Formula & Space group & System & Theory & Result \\
\hline
Pt$_{2}$Se$_{5}$TaTe & #8 & - & r²SCAN+D3(BJ) & lattice constant a 13.50 Å; lattice constant b 3.638 Å; lattice constant c 8.536 Å \\
PdTa$_{5}$ & #65 & (100) facet, 9.2 Å slab & DFT (PBEsol) & density of states within about 0.2 eV of the Fermi level 1.100 states/eV per atom \\